First-principles data

Q: What does DFT-r2SCAN give for LaNiSn2 (Cmcm)?
A: The E_f is -0.7 eV/atom.